Simulation summary

Compound	Case	Functional	Remark	Result
a-SiO2 slab with 4.1 surface OH per nm²	reaction O-H* + MoCl5 → O-MoCl4* + HCl at a full inhibitor layer of butyltrihydroxysilane (bound by Si(nBu)(OH)3 + H* → SiC4H11O2* + H2O; 2.8 per nm²), surface cell area 1.45 nm², p = 10 Pa	transition-state theory on optB88-vdW//r2SCAN+rVV10	not checked against measurements; one patch of a glass that a learned potential made; the slab has a lower form; with estimated vibrations	log10 of the net rate per site in s⁻¹ at 250 °C, ignoring competing reactions -5.0; log10 of the net rate per site in s⁻¹ at 400 °C, ignoring competing reactions -4.0; log10 of the net rate per site in s⁻¹ at 550 °C, ignoring competing reactions -3.3
the aqueous cleavage of the Hf-O bond of Hf(OH)2F-OHf(OH)3 (a cluster model of HfO2) by H3PO4	3 further explicit waters, etchant at 1 mol/L, a path on which the metal first binds the new group	LC-ωPBE-D3(BJ)/SMD//B3LYP-D4	this method missed its lab check; includes the metal's uptake of water; the metal may hold too few waters; forms with a further bridge, which can be much lower, were left out	free energy of the pre-reaction complex with respect to the isolated reactants at 25 °C -109.0 kJ mol⁻¹; relative Gibbs energy of TS1 (Hf-O formation, 25 °C, separated reactants taken as zero) -84.3 kJ mol⁻¹; relative Gibbs energy of intermediate 1 (bond intact, new group other than H2O on the metal center, 25 °C, separated reactants = 0) -141.5 kJ mol⁻¹; second-intermediate free energy referenced to the free reactants (bond not yet broken, entering group other than water bonded to the metal, 25 °C) -84.0 kJ mol⁻¹; ΔG(separated reactants → Hf-O cleavage TS3) at 25 °C -69.1 kJ mol⁻¹; relative free energy of the product complex (PC) at 25 °C, with the sum of the isolated reactants set to zero -91.1 kJ mol⁻¹
gaseous GaMe2(dmp)⁺	doublet, cation of: (3-dimethylaminopropyl)dimethylgallium	ωB97X-D3(BJ)	-	charge on the Ga atom from Hirshfeld population analysis (HPA) 0.51 e; Hirshfeld fragment charge per coordinated methyl group -0.09 e; Hirshfeld charge on the 3-dimethylaminopropyl ligand 0.66 e; Hirshfeld spin density on Ga 0.12; Hirshfeld spin population per CH3 ligand 0.03; Hirshfeld spin population on the 3-dimethylaminopropyl ligand 0.80
ZrO2 in the antipolar Pbca phase with Y substituting on 6.25% of cation sites and O-site vacancies on 1.56% (compensating) plus 3.12% (uncompensated) of O sites	fully relaxed, single Zr30Y2O61 SQS	PBEsol	not checked against measurements	total energy difference with respect to the polar Pca2_1 polymorph -5.0 meV per formula unit